Simulation summary

## MgZn2(AsO4)2 in P21/c, N on O's site, site 4e at 0.21 0.57 0.14
r2SCAN with HSE06 band edges results
remark: further charges may be stable
zero-phonon line for hole capture in charge state -1: 2.80 eV
reorganisation energy λ for hole capture by a centre of charge -1: 1.04 eV
average phonon energy for hole capture in charge state -1: 60 meV
Huang–Rhys factor S (lower bound, hole capture, q = -1): 17.3
classical activation energy for non-radiative capture of a hole by the defect with charge -1: 0.75 eV
PL peak position for radiative hole capture by the -1 charge state: 1.76 eV

## anatase titanium(IV) oxide in I41/amd, Al–N complex (AlTi–NO)
DFT-r2SCAN results
remark: Al_Ti–N_O(+6) may not be converged
metastable ε(5+/6+) − Ev: 1.79 eV

## AgAuF4 (silver tetrafluoroaurate) in I4/mcm, F self-interstitial (F_i), optimal growth conditions for forming the defect
r2SCAN with HSE06 band edges results
energy of defect formation with the Fermi level at the gap centre: 0.33 eV

## CoMnTe2 in P-4m2
r2SCAN+rVV10 results
layer exfoliation energy: 21.6 meV/Å^2
per-atom exfoliation energy: 87 meV atom⁻¹
N(EF) of the monolayer: 0.37 per eV per atom
vacuum level shift ΔE_vac across the layer: 0.11 eV
monolayer thickness excluding van der Waals radii: 3.42 Å

## CuAu-ordered In0.5Ga0.5P, antisite P on the In sublattice (PIn)
r2SCAN with HSE06 band edges results
ε(+/2+) − Ev: 0.91 eV
Ec − ε(+/2+): 0.84 eV
ε(0/+) − Ev: 1.09 eV
Ec − ε(0/+): 0.67 eV
ε(-/0) − Ev: 1.59 eV
Ec − ε(-/0): 0.16 eV

## SrP2O6 (strontium metaphosphate) in P21/c, (010) facet, outermost layer O, subsurface PO, O, O and P, from the bulk band edges
DFT-r2SCAN results
IP: 10.33 eV

## AgZn2AlTe4 in I-42m, vacancy on the Ag sublattice (VAg)
r2SCAN+rVV10 with HSE06 band edges results
ε(-/0) − Ev: 0.05 eV
Ec − ε(-/0): 2.03 eV

## AgInW2O8 (silver indium tungsten oxide) in P2/c, substitutional Nb on the W site (NbW)
r2SCAN with HSE06 band edges results
remark: further charges may be stable
ε(-/0) − Ev: 0.96 eV
Ec − ε(-/0): 2.56 eV

## (10-11) kappa-phase Hf9Mo4Si surface, outermost layer half a layer of Mo, subsurface Hf
DFT-r2SCAN results
work function: 3.86 eV

## CsAgHfTe3 in P21/m, substitutional N on the Te site (NTe), 2e site (0.53, 0.25, 0.87)
DFT-HSE06 results
ε(-/0) − Ev: 0.03 eV
Ec − ε(-/0): 0.74 eV

## ordered CdTe0.2S0.8 in I-4m2, H at an interstitial site (H_i)
DD-RSH-CAM results
remark: further charges may be stable
ε(-/+) − Ev: 1.66 eV
Ec − ε(-/+): 0.10 eV

## corundum (aluminum(III) oxide)
r2SCAN with HSE06 band edges results
p-type Fermi-level pinning energy relative to the valence band maximum: 0.86 eV
EC − EF at the n-type dopability limit: 1.54 eV